Relaxed structures from a DFT study of the aqueous cleavage of the Si-O bond of SiF2-O in the ring SiF2O(SiH2O) (a cluster model of strained SiO2) by H3PO4; 3 further explicit waters

They can include metastable forms and fragments. Learned potentials proposed many of the starting structures.

The reactants' complex (2 F, 11 H, 9 O, 1 P and 2 Si atoms, singlet), relaxed in B3LYP-D4 in a continuum of water:
25
pbc="F F F"
F -1.287 -0.535 -2.199
Si 0.242 -0.859 -1.965
F 1.104 0.36 -2.484
O 0.644 -2.238 -2.801
Si 1.128 -3.037 -1.392
O 0.713 -1.6 -0.561
O 0.171 -0.451 1.808
P -0.764 0.701 1.252
O -0.23 1.017 -0.198
O -2.195 0.108 1.045
O -0.789 1.857 2.177
O 1.639 2.709 -0.347
O 1.151 3.78 2.076
O -2.446 -2.289 0.103
H 2.569 -3.314 -1.339
H 0.264 -4.167 -1.03
H 0.482 -1.048 1.081
H 2.512 2.286 -0.349
H -2.285 -0.834 0.668
H 0.562 1.697 -0.258
H 1.575 3.193 0.521
H 0.737 4.656 2.053
H 0.407 3.141 2.193
H -2.921 -2.287 -0.744
H -2.983 -2.847 0.689

The products' complex (2 F, 11 H, 9 O, 1 P and 2 Si atoms, singlet), relaxed in B3LYP-D4 in a continuum of water:
25
pbc="F F F"
F 2.623 -0.945 -2.174
Si 1.264 -0.956 -1.349
F 0.985 -2.49 -1.02
O 0.083 -0.373 -2.239
Si -1.239 0.601 -2.486
O -1.3 1.731 -1.298
O 1.17 -0.323 2.509
P 0.779 0.482 1.301
O -0.689 0.531 0.962
O 1.418 1.908 1.423
O 1.543 -0.158 0.021
O 0.03 -2.533 2.694
O 0.831 3.414 -0.612
O -1.805 -1.94 1.075
H -2.42 -0.284 -2.468
H -1.069 1.301 -3.77
H 0.567 -1.618 2.652
H -1.19 1.358 -0.373
H 1.222 2.526 0.635
H -0.775 -2.392 2.035
H 0.599 -3.236 2.33
H 0.08 2.921 -1.013
H 1.532 3.402 -1.283
H -2.693 -1.94 1.465
H -1.544 -0.987 0.982

An intermediate (2 F, 11 H, 9 O, 1 P and 2 Si atoms, singlet), relaxed in B3LYP-D4 in a continuum of water:
25
pbc="F F F"
F 1.57 -1.67 -0.988
Si 0.833 -1.233 0.45
F 2.074 -1.789 1.328
O -0.131 -0.897 2.022
Si -1.421 -1.8 1.501
O -0.567 -2.104 0.092
O 0.978 0.392 0.109
P 0.155 1.708 -0.09
O 0.236 2.62 1.081
O 0.775 2.358 -1.377
O -1.325 1.297 -0.375
O 0.137 1.203 3.253
O 1.051 0.294 -3.029
O -1.563 -0.394 -2.29
H -2.659 -1.034 1.278
H -1.66 -3.022 2.291
H -1.478 0.648 -1.16
H 0.205 1.864 2.477
H 0.936 1.681 -2.105
H 0.018 0.225 2.775
H 0.987 1.217 3.729
H 1.511 0.316 -3.883
H 1.485 -0.404 -2.501
H -0.71 -0.233 -2.754
H -1.437 -1.245 -1.833

An intermediate (2 F, 11 H, 9 O, 1 P and 2 Si atoms, singlet), relaxed in B3LYP-D4 in a continuum of water:
25
pbc="F F F"
F 1.01 1.234 2.063
Si 0.126 1.099 0.664
F 0.92 2.345 -0.097
O -1.056 0.005 1.402
Si -2.135 0.028 0.144
O -1.084 1.012 -0.696
O 3.008 -1.651 -0.751
P 1.475 -1.273 -0.934
O 1.204 -0.116 0.032
O 0.617 -2.503 -0.485
O 1.274 -0.985 -2.384
O -0.306 0.875 -3.02
O -1.037 2.584 1.417
O -0.089 -2.454 1.983
H -2.346 -1.286 -0.493
H -3.422 0.675 0.466
H 3.266 -1.9 0.154
H 0.658 -2.422 2.602
H -0.703 1.019 -2.027
H 0.391 0.122 -2.866
H 0.174 1.681 -3.281
H -0.679 3.476 1.27
H -1.209 2.513 2.372
H -0.445 -1.529 1.948
H 0.387 -2.551 0.515

An intermediate (2 F, 11 H, 9 O, 1 P and 2 Si atoms, singlet), relaxed in B3LYP-D4 in a continuum of water:
25
pbc="F F F"
F 1.145 1.281 2.027
Si 0.222 1.143 0.67
F 0.933 2.384 -0.157
O -0.948 0.052 1.38
Si -2.075 -0.026 0.177
O -1.101 1.021 -0.722
O 3.057 -1.591 -0.766
P 1.513 -1.253 -0.957
O 1.245 -0.05 -0.038
O 0.684 -2.467 -0.413
O 1.273 -1.047 -2.407
O -0.426 0.884 -3.111
O -0.94 2.578 1.391
O 0.21 -2.317 2.12
H -2.216 -1.346 -0.458
H -3.37 0.58 0.524
H 3.336 -1.745 0.154
H -0.433 -2.964 2.451
H -0.861 1.023 -1.753
H 0.268 0.182 -2.978
H 0.047 1.677 -3.407
H -0.589 3.482 1.303
H -1.216 2.47 2.318
H -0.279 -1.463 2.056
H 0.523 -2.49 0.596

An intermediate (2 F, 11 H, 9 O, 1 P and 2 Si atoms, singlet), relaxed in B3LYP-D4 in a continuum of water:
25
pbc="F F F"
F 1.021 -1.408 1.492
Si -0.335 -0.69 2.081
F 0.405 -0.368 3.539
O -1.247 -1.178 0.541
Si -2.389 -2.018 1.405
O -1.567 -1.602 2.797
O 0.442 0.765 -2.484
P 0.405 1.955 -1.581
O 1.704 2.108 -0.727
O 0.227 3.316 -2.363
O -0.832 2.01 -0.633
O 2.925 -0.049 -0.086
O -0.219 -1.533 -1.658
O -0.506 0.917 1.672
H -2.4 -3.47 1.138
H -3.744 -1.439 1.341
H 0.046 -0.604 -2.024
H 2.193 1.236 -0.489
H 0.813 3.432 -3.131
H 2.317 -0.605 0.437
H 3.143 -0.578 -0.87
H -0.873 -1.919 -2.267
H -0.693 -1.387 -0.693
H -0.115 1.552 2.292
H -0.723 1.554 0.27

An intermediate (2 F, 11 H, 9 O, 1 P and 2 Si atoms, singlet), relaxed in B3LYP-D4 in a continuum of water:
25
pbc="F F F"
F -2.177 2.026 -1.727
Si -2.113 0.575 -1.002
F -2.301 -0.706 -1.977
O -3.792 0.613 -0.476
Si -3.407 0.472 1.121
O -1.779 0.414 0.66
O 3.108 0.072 -0.535
P 2.406 -1.314 -0.282
O 2.199 -1.51 1.244
O 3.545 -2.363 -0.589
O 1.166 -1.497 -1.093
O 1.45 2.17 -0.384
O -0.344 0.536 -1.408
O -0.137 -1.197 2.132
H -3.716 1.654 1.947
H -3.848 -0.779 1.767
H 2.517 0.879 -0.475
H 1.225 -1.39 1.595
H 3.862 -2.378 -1.51
H 1.704 2.96 -0.889
H 1.284 2.479 0.523
H 0.194 -0.327 -1.301
H 0.241 1.257 -1.032
H -0.615 -2.042 2.146
H -0.673 -0.605 1.548

The products' complex (2 F, 11 H, 9 O, 1 P and 2 Si atoms, singlet), relaxed in B3LYP-D4 in a continuum of water:
25
pbc="F F F"
F -0.602 -2.132 1.478
Si 0.724 -1.538 0.83
F 1.688 -2.781 0.608
O 1.404 -0.494 1.812
Si 1.751 1.062 2.283
O 0.935 2.125 1.344
O -1.148 -1.504 -2.519
P -0.73 -0.324 -1.598
O -0.179 0.818 -2.36
O -1.958 -0.019 -0.692
O 0.39 -0.916 -0.621
O -1.601 -3.762 -1.384
O 1.677 2.401 -1.142
O -1.767 1.89 0.96
H 3.211 1.226 2.15
H 1.268 1.217 3.665
H -1.343 -2.4 -2.062
H 1.24 2.278 0.391
H -1.883 0.787 -0.04
H -0.767 -4.229 -1.214
H -2.004 -3.644 -0.508
H 1.011 1.866 -1.641
H 1.595 3.304 -1.484
H -0.805 2.042 1.134
H -2.106 2.728 0.61

A reactant or product on its own (2 F, 5 H, 6 O, 1 P and 2 Si atoms, singlet), relaxed in B3LYP-D4 in a continuum of water:
16
pbc="F F F"
O 1.607 -0.792 3.009
P 1.201 -0.287 1.693
O 0.536 1.12 1.748
O 2.346 -0.116 0.617
O 0.144 -1.263 1.007
Si -0.576 -1.713 -0.371
F 0.479 -2.469 -1.285
F -1.676 -2.788 0.012
O -1.228 -0.501 -1.164
Si -1.561 1.104 -1.395
O -0.406 1.982 -0.588
H 0.191 1.508 0.889
H 2.937 -0.882 0.501
H -2.852 1.394 -0.756
H -1.504 1.379 -2.838
H 0.36 2.325 -1.08
